Simulation summary

We ran r²SCAN+rVV10 on Pb3CdSe4 (Amm2) (at 4 GPa) and found that its E_onset (α = 10 μm⁻¹) is 1.679 eV, its 589 nm reflectivity is 48.47 %, its real part of the complex refractive index at 193 nm is 1.158 and its k at 193 nm is 1.981.

When SnWS2Se2 (Pm) (at 4 GPa) is calculated with HSE06, the DOS within ~0.2 eV of EF is 0.170 states/eV per atom.

We ran PBEsol on Fe2NiZnC (P4/mmm) (on the lattice of Fe2NiZnN) and found that its elastic stiffness c13 is 102.4 GPa, its elastic stiffness c33 is 367.4 GPa, its elastic stiffness c44 is 65.37 GPa, its largest atomic spin magnetic moment is 1.363 μB, its Poisson's ratio (Voigt–Reuss–Hill average) is 0.306 and its longitudinal acoustic velocity (polycrystalline average) is 6.554 km/s.

We ran WC on cubic Ag3TlZrS4 (P-43m) (on the lattice of Ag3TlTiS4) and found that its computed minimum direct energy gap is 2.443 eV.

We ran HISS on triclinic C4H6N4O3Se2 (P-1) (-2.4% biaxial strain in the (100) plane, other dimensions held) (remark: doubtful) and found that its harmonic average of the effective mass of holes over crystal directions is 3.755 mₑ.

We ran r2SCAN on tetragonal Fe2NiB (I-4) (+4.5% uniaxial strain along [100], other dimensions held) and found that its net spin moment is 1.4 μB/atom.

We ran r2SCAN on trigonal RbAlBiH (P3m1) and found that its average volume per atom is 28 A^3/atom.

We ran PBEsol on KNiRhCl6 (P-31c) and found that its average volume per atom is 25 A^3/atom.